sodium copper lutetium oxide NaCuLu₂O₄ [No. 119]; PBEsol; bulk modulus 132 GPa
ZnPb3O4 [P4mm], on the lattice of ZnSn3O4; r2SCAN+D3(BJ) (remark: doubtful); hole mass (harmonic mean over directions) 0.857 m_e
MgZnO2 [P-4m2], -1.6% biaxial strain in the (110) plane; PBE; mean electron effective mass 0.27 electron masses
strontium calcium zirconium oxide SrCaZr₂O₆ [No. 225]; SCAN; theoretical band gap 3.9 eV
MoReTe4 [P-6m2], at 1.5 GPa; LDA (remark: doubtful: the k-mesh, or the interpolation on it, may be too coarse); density of states at the Fermi level 0.678 states/eV per atom
Na4FeO3 [Cc], spins alternating (001) planes; HSE06; theoretical band gap 2.6 eV
Ge3Si13 [Cm], +1.6% biaxial strain in the (001) plane; PBE; theoretical smallest direct gap 0.836 eV
Mg7Ti [Fm-3m]; PBE; density of states within about 0.2 eV of the Fermi level 0.595 states/eV per atom; spin polarisation near the Fermi level -41.26 %; shear modulus (Hill average) 22.75 GPa; Young's modulus (Hill average) 57.87 GPa; elastic constant C11 55.20 GPa; elastic constant C12 35.72 GPa